First-principles data

r2SCAN run on O₉ScV₃ (P2₁/m, No. 11) finished: lattice thermal conductivity along the most conductive direction at 300 K (BTE, r2SCAN) = 4.43 W/m·K
r2SCAN run on alpha-Ga2O3 (R-3c) finished: lattice thermal conductivity along the most conductive direction at 300 K (BTE, r2SCAN) = 16.86 W/m·K, increase in κL from natural abundance to isotopically pure at 300 K in r2SCAN = 0.8 %
r2SCAN run on Ba3Ga3TaSi2O14 (P321) finished: lattice thermal conductivity along the most conductive direction at 300 K (BTE, r2SCAN) = 3.79 W/m·K
r2SCAN+rVV10 run on chalcopyrite MgSnAs2 (I-42d), temperature: 300, grain: 2 finished: lattice thermal conductivity along the most conductive direction at 300 K (BTE, r2SCAN) = 13.39 W/m·K, isotopically pure average lattice thermal conductivity at 300 K (r2SCAN, BTE) = 13.24 W/m·K, proportion of heat-carrying phonon scattering due to four-phonon interactions in an r2SCAN BTE calculation at 300 K = 11.3 %, phonon mean free path at which the normalized cumulative κL reaches 0.5 (BTE with r2SCAN, T = 300 K) = 279.1 nm, phononic thermal conductivity κph parallel to the crystallographic a axis at 300 K from the BTE at the r2SCAN level = 12.78 W/m·K, component of the lattice thermal conductivity tensor along b at 300 K (DFT-r2SCAN, BTE) = 12.78 W/m·K